According to PET-MAD-S 1.6 (machine-learned potential), Ag₂Mg₂Sr₂Si₃Ge (C2, No. 5) has a lowest optical phonon at the zone centre (negative if imaginary) of 80.82 cm⁻¹.

According to DFT-LDA, AlInCu₂Se₃S (P1, No. 1) has an energy of formation of -0.59 eV/atom.